clean W(110), surface W atom (bonded to 10 W, and to O of the adsorbate; level with the adsorbate-free surface's top heavy atom; one of 2 alike) beside reacted MoOCl4 (split into Cl2Mo (on W), O (on W) and 2 × Cl (on W)), 0.88 nm⁻² coverage by r2SCAN+rVV10 (remark: other products may be lower) → shortest bond length W-W 2.67 Å, longest bond length W-W 3.15 Å, bond length W-O (to the adsorbate) 2.05 Å